First-principles data

RPBE//rev-vdW-DF2 predicts that OH* → H* + O* on RhAl(110) (Al/Rh-terminated) with 8.9 O/nm² preadsorbed (slab cell with a surface area of 1.01 nm²) (remark: the surface itself rearranges; the barrier may be too high, as the path starts above the reactants' lowest state; the layer rearranges into a higher form than its reference, and a lower one may exist; may include a further rebuilding of the surface) has an E_a from the adsorbed reactant of 1.78 eV. HSE06 on r²SCAN geometries gives the metal atom (of those within 4 Å) whose 1s level changes most at interstitial H (charge +1) in amorphous Ga-Zn-O with Ga:Zn = 1:5 (remark: such values missed their lab check; a learned potential made the glass; some sites include a lasting rearrangement of the glass) a ⁶⁷Zn nuclear quadrupole coupling constant C_Q (mean absolute value, 22 sites with Zn in that position) of 25.6 MHz, a ⁶⁷Zn C_Q magnitude (min of 22 Zn sites) of 13.0 MHz, a largest absolute ⁶⁷Zn quadrupole coupling constant C_Q among 22 sites occupied by Zn of 50.4 MHz, a 1σ dispersion in the magnitude of C_Q (e²qQ/h) for ⁶⁷Zn over 22 zinc sites of 9.1 MHz, an average magnitude of C_Q(⁷¹Ga) over 6 such Ga sites of 18.6 MHz and a min abs(C_Q) of ⁷¹Ga for 6 sites with Ga as that atom of 14.7 MHz. DFT (r2SCAN) gives the 102 O atoms in amorphous oxide with a metal composition of In:Ga:Zn = 1:4:1 (quenched structure 8, no defects) (remark: not checked against measurements; a learned potential made the glass) an average O 1s binding energy of the 6 atoms bound to 1 In, 2 Ga and 1 Zn relative to that of all O atoms (initial-state approximation) of 0.23 eV and an average O 1s binding energy of the 10 atoms bound to 1 In, 1 Ga and 1 Zn relative to that of all O atoms (initial-state approximation) of -0.35 eV. DD-r²SCAN gives substitutional C on the O site in ferroelectric orthorhombic HfO₂ (on O bonded to 4 Hf at 2.18 Å on average, magnetization 0 μB per cell at charge +2 and 1 μB per cell at charge +1, not the lowest-energy form at charge +1) (remark: it has rearranged away from the named sites; such barriers missed their lab check, and real ones can be far lower) a Marcus electron-capture barrier, q = +2 of 0.12 eV. rev-vdW-DF2 gives the band of the Hf-O stretch of OH bonded to Hf (mixed with the bend of OH bonded to Hf; the 3rd highest in wavenumber of 3 such; 2 modes per cell) at the reacting site before the step Hf-O-H* + SiH(NMe2)3 → Hf-O-SiH(NMe2)2* + HNMe2 (earlier: HfCl4 binds at O-H and loses Cl as HCl, then H2O replaces the grafted group's Cl with OH, releasing HCl (three times)) on low-cristobalite SiO₂(101) (single-silanol coverage: 4.9 nm⁻²) (1.6 nm² per periodic cell) (remark: such values missed their lab check in r2SCAN+rVV10) a harmonic band position averaged over modes with intensities as weights of 531 cm-1. RPBE on r²SCAN geometries gives Pd on N's site in NbN [P-6m2] (remark: not checked against measurements) a Pd impurity formation energy, referenced to bulk Pd and N₂ of 8.34 eV. r²SCAN ΔSCF gives a Ga atom (with a share of the trapped electrons; neighbours O at 1.92, 1.94 and 2.04 Å; nearest metal In at 2.76 Å; 1.43 Å from the defect) at an O vacancy with one H 2.8 Å away (charge -1; as H on metal; the missing O was bonded to 3 In and 1 Ga; the metals nearest to the vacant site are Ga at 1.4 Å, In at 2.0 Å, In at 2.5 Å, In at 3.6 Å and Ga at 3.9 Å) in amorphous oxide with a metal composition of In:Ga:Zn = 3:1:1 (remark: not checked against measurements; a learned potential made the glass; metals trap two of the electrons, and in HSE06 such forms are almost never as stable as charge +1; without the cell's charged background, about 0.2 eV higher per unit of positive charge) a ΔE_B(Ga 2p) with respect to the pristine-film Ga average of -0.05 eV. LAK + Landauer transport predicts that Ti at the Σ9 (221)[1-10] symmetric tilt grain boundary in bcc Mo (substituting for Mo, 1.12 solute atoms per nm²) (remark: the same calculation in r2SCAN missed its lab check on pure metals' clean boundaries; may not be converged) has an additional specific resistance due to the solute of -0.092 fΩ m², an area-normalized resistance of 0.852 fΩ m², an average reflection probability R of 49.5 % and a conductance per area from the Landauer formula of 0.5811 ×10¹⁵ S/m². rev-vdW-DF2//r²SCAN+rVV10 predicts that the reaction Si-H* + Co(iPr-amd)2 → Si-Co(iPr-amd)* + HiPr-amd (ligand exchange on a hydrogen-ended surface; iPr-amd = N,N'-diisopropylacetamidinato) on Si(100)-(2×1), with one H on each dimer atom (1.18 nm² cell) (remark: not checked against measurements) has an energy required to desorb the gaseous product of 1.38 eV. DFT-PBEsol predicts that the band of the Si-O stretch of O bonded to Ga and Si (mixed with the Ga-O stretch of O bonded to Ga and Si; one mode per cell) at the reacting site after the step O-H* + SiMe3(NMe2) → O-SiMe3* + HNMe2 on OH/H-terminated GaAs(110) (one OH on each surface Ga, one H on each surface As) (1.4 nm² per periodic cell) (remark: not checked against measurements; the product may have lower forms; rough, from few k-points) has an IR intensity per cell summed over both in-plane directions of 51 km/mol. HSE06 (partly with r²SCAN force constants) + T-matrix gives substitutional C on the O site in rock salt MgO (charge state +4, C relaxed off-center, resembling an interstitial–vacancy pair) (remark: not checked against measurements; the defect's scattering is probably a little low; a charged defect's resonance can depend on the cell's size) a lowest resonant phonon-scattering frequency, sharp or broad, from the scattering phase shifts of 4.5 THz. rev-vdW-DF2//r²SCAN+rVV10 gives the removal of one surface atom as ZrF(g) on ZrN(100) + 9.5 F/nm² (adsorbed on the bare surface) (0.84 nm² slab cell) (remark: not checked against measurements; a rebuilt layer, which a real surface needn't reach; an upper bound) a removal energy of the most easily removed site found, with surface species providing any ligands of 8.19 eV. HSE06 on r²SCAN geometries predicts that an O atom (bonded to 2 In and 2 Zn; 3.01 Å from the defect) at interstitial H (charge -1; as a hydroxyl; nearest metals Zn at 2.5 Å, Zn at 2.6 Å, Zn at 2.6 Å, Zn at 2.6 Å and In at 2.7 Å) in amorphous oxide with a metal composition of In:Ga:Zn = 1:1:2 (remark: such values missed their lab check; a learned potential made the glass; it may ionize in a larger cell; metals trap two of the electrons, and in HSE06 such forms are almost never as stable as charge +1; includes a lasting rearrangement of the glass) has a ¹⁷O quadrupole coupling constant (C_Q) of 2.25 MHz. PBEsol on HSE06 geometries gives N on O's site next to Sc on Zr's site in monoclinic ZrO2 [P21/c] (charge +1, spin 1/2, on the O site with 3 Zr at a mean 2.09 Å, about C1 symmetry, nucleus: Zr with 7 O at 2.04 to 2.29 Å, 3.11 Å from the atom with the most spin) (remark: the isotropic part lacks core polarization) an anisotropic component (A∥ − A_iso)/2 of the ⁹¹Zr hyperfine tensor of -3.47 MHz. ωB97M-V//ωB97X-D3(BJ) gives the gas-phase abstraction W((CH3)3CN)2(N(CH3)2)2 + H → W((CH3)3CN)2(CH3NCH2)(N(CH3)2) + H2 (remark: this method missed its lab check on transition metals' reaction enthalpies) a heat of reaction ΔH at 298 K of -56.9 kJ mol⁻¹, a reaction Gibbs free energy (T = 100 °C, p = 1 bar) of -69.9 kJ mol⁻¹, a reaction Gibbs free energy (T = 200 °C, p = 1 bar) of -73.6 kJ mol⁻¹, a reaction Gibbs free energy (T = 300 °C, p = 1 bar) of -77.4 kJ mol⁻¹ and a reaction Gibbs free energy (T = 400 °C, p = 1 bar) of -81.3 kJ mol⁻¹. harmonic transition-state theory on r²SCAN+rVV10//rev-vdW-DF2 gives the reaction CH3CH2I* → C2H5* + I* on Rh(111) precovered with 5.0 I per nm² (1.01 nm² cell) (remark: the same calculation in rev-vdW-DF2 missed its lab check on clean surfaces' barriers; any barrier to entering the layer is left out; the slab's lower magnetic state isn't used) a log10 of the reactive sticking coefficient at 300 °C, neglecting site blocking by the layer of -3.8. DFT (r2SCAN) predicts that substitutional Si on the In site paired with substitutional Mg on the In site in bixbyite In₂O₃ [#206] (charge 0, C1 symmetry, local vibrational mode: the 6th highest of 6 found about its light atoms, in a phonon gap) (remark: the structure may be metastable in r2SCAN; further local modes may be missing; may lie within the host's longitudinal optical band) has a fraction of the mode's kinetic energy on one O atom 2.14 Å from the defect Mg atom of 0.04, a fraction of the mode's kinetic energy on one O atom 2.12 Å from the defect Mg atom of 0.04, a proportion of the vibrational mode's kinetic energy carried by an O neighbour 1.69 Å away from the Si of the defect (lesser share of 2 such neighbours) of 0.03, a fraction of the mode's kinetic energy on one O atom 2.11 Å from the defect Mg atom of 0.02 and a fraction of the mode's kinetic energy on one O atom 2.06 Å from the defect Mg atom of 0.02. binary-encounter-Bethe (BEB) theory on G0W0 levels//ωB97X-D3(BJ) predicts that gaseous CoH(iPr-amd) (name: (N,N'-diisopropylacetamidinato)hydridocobalt) (remark: not checked against measurements) has an electron-impact ionisation rate coefficient for Maxwellian electrons at kT = 2 eV of 8.8e-16 m³/s, an electron-impact ionisation rate coefficient for Maxwellian electrons at kT = 3 eV of 6.3e-15 m³/s, an electron-impact ionisation rate coefficient for Maxwellian electrons at kT = 5 eV of 3.9e-14 m³/s and an electron-impact ionisation rate coefficient for Maxwellian electrons at kT = 10 eV of 2e-13 m³/s. r²SCAN on HSE06 geometries gives substitutional Ga on the Al site paired with substitutional C on the N site in wurtzite AlN [#186] (charge +1, spin 1, about C1 symmetry, nucleus: N with 3 Al at 1.89 to 1.90 Å and 1 Ga at 1.94 Å, 3.11 Å from the atom with the most spin) an e²Qq/h (¹⁴N) of 1.46 MHz and an integrated spin magnetization in the atom's Voronoi volume of 0.083 electrons. r²SCAN+rVV10 predicts that layered hexagonal GaN co-doped with 16.7 cat% Mg and 16.7 cat% Si, held flat (epitaxially strained to the (0001) plane of the wurtzite phase at 0% biaxial strain, single Ga₃₂Mg₈Si₈N₄₈ SQS) has a unit-cell volume per cation site of 21.33 Å3, a unit-cell c/a ratio of 1.554 and a mean in-plane stress (tensile positive) of -18.4 GPa. RPBE gives atomic N adsorbed on bare tetragonal W2N(001), of the β-Mo2N type (surface concentration 0.68E14 cm-2) (remark: the surface is metastable, as it has a lower form) a shortest N_ads–W_surf bond distance of 1.98 angstrom. LC-ωPBE-D3(BJ)/SMD//B3LYP-D4 gives Si–Si bond cleavage in the silicon cluster model Si(OH)₃-Si(OH)₃ by HF in water (3 extra explicit H2O, [etchant] = 1 M, associative pathway) (remark: this method missed its lab check) a Gibbs energy ΔG of the post-reactive complex relative to the reactants at infinite separation (25 °C) of -117.7 kJ mol⁻¹. hybrid DFT (HSE06) predicts that C on N's site with added H near the interface of Al2O3 on GaN(0001) (interface 1 (Al₂O₃ on Ga-polar GaN(0001)), 1.5 Å into the GaN) (remark: one site in one model; shallow levels aren't counted; includes a wider rearrangement of the stack; its depth differs with its charge) has a stable defect charge at E_F − E_V = 0, with E_V that of GaN of 4 e and a stable defect charge state at E_F = E_C of GaN of 0.00 e. harmonic transition-state theory on r²SCAN+rVV10//rev-vdW-DF2 gives the reaction Ru(C2H5)Cp(CO)2* → Ru(C2H5)Cp(CO)* + CO* on Ru(10-15) precovered with 4.1 C2H5 per nm² (slab cell with a surface area of 1.69 nm²) (remark: the same calculation in rev-vdW-DF2 missed its lab check on clean surfaces' barriers; may be too fast, as any rise to the separated fragments isn't counted) a log10 k_fwd (s⁻¹) at 200 °C of 10.9, a log10 k_fwd (s⁻¹) at 300 °C of 11.3 and a log10 k_fwd (s⁻¹) at 400 °C of 11.6. DFT (r2SCAN) gives V_O near the SiO₂/GaN(1-100) interface (distance to interface 1 = 5.4 Å, in a-SiO₂, Si coordination number 2) (remark: one site in one model; a metastable level in HSE06; the same calculation in HSE06 missed its lab check) an ε(+2/+1) − E_VBM, GaN of 0.92 eV. DFT (r2SCAN) predicts that Ga migration by the interstitial mechanism in WN [Pm-3m] has a net atomic charge of Ga from Bader analysis, lowest-energy state of 1.79 e, a magnetic moment of Ga in the lowest-energy state of 0 μ_B, a relaxation volume in the lowest-energy state of 8.9 Å3 and a shortest Ga-N distance in the lowest-energy state of 2.02 angstrom. r²SCAN+rVV10//rev-vdW-DF2 gives solid C16H41N3Si3 (SMILES CC(C)N=C(N(C(C)C)[Si](C)(C)C)N([Si](C)(C)C)[Si](C)(C)C) (crystal of discrete molecules packed in P-1, 2 f.u. in the primitive cell) (remark: the same calculation in rev-vdW-DF2 missed its lab check on differences between like compounds) a latent heat of sublimation at 298 K of 112.1 kJ mol⁻¹. PBEsol on HSE06 geometries gives Au at a substitutional site in diamond (C) (charge 0, spin 3/2, about Td symmetry, nucleus: C with 4 C at 1.52 to 1.55 Å, 3.94 Å from the atom with the most spin, mean of 12 alike) an isotropic ¹³C hyperfine coupling constant of 11.4 MHz, a dipolar ¹³C hyperfine coupling constant T (A∥ = a_iso + 2T) of 1.39 MHz and an integrated spin magnetization in the atom's Voronoi volume of 0.033 electrons. DFT (r2SCAN) predicts that Ag-vacancy-assisted migration of Ag-site Mo in fcc Ag (path: the lowest for long-range travel) (remark: a rival form or path lies close; the same calculation in PBEsol missed its lab check) has an activation volume for migration (positive when the barrier increases with pressure) of 2.9 Å3, a minimum ∂E_m/∂ε_biax over orientations, (111) plane, tensile strain positive of -42 meV/%, a dE_m/dε for in-plane biaxial strain, (111) plane (ε > 0 in tension, max. over orientations) of 1 meV/%, a (∂E_m/∂ε)_min over orientations, uniaxial stress along [100], tension positive of -56 meV/% and an upper limit over orientations of the slope of hopping barrier versus tensile strain, uniaxial loading along [100] of 24 meV/%. binary-encounter-Bethe (BEB) theory on G0W0 levels//ωB97X-D3(BJ) predicts that gaseous ZrF2(NH2) (name: amidodifluorozirconium) (remark: not checked against measurements) has an electron-impact ionisation rate coefficient for Maxwellian electrons at kT = 2 eV of 5.5e-16 m³/s, an electron-impact ionisation rate coefficient for Maxwellian electrons at kT = 3 eV of 2.9e-15 m³/s, an electron-impact ionisation rate coefficient for Maxwellian electrons at kT = 5 eV of 1.5e-14 m³/s and an electron-impact ionisation rate coefficient for Maxwellian electrons at kT = 10 eV of 6.7e-14 m³/s. harmonic transition-state theory on optB88-vdW//rev-vdW-DF2 gives the reaction Ti(HN(CH3)2)CpN* → TiCpN* + HN(CH3)2* on N/Ti-terminated TiN(100) (remark: the same calculation in rev-vdW-DF2 missed its lab check on barriers; a lower minimum than the products' lies just after the saddle) a lg(k_rev/s⁻¹) at 300 °C, site-normalised, unit coverages of 3.9. r²SCAN+rVV10 gives a single Sn atom adsorbed on Ir(111) (adsorption only, no surface reaction) (remark: this method missed its lab check) an energy released on adsorbing a free atom from vacuum (positive if exothermic) of 4.96 eV.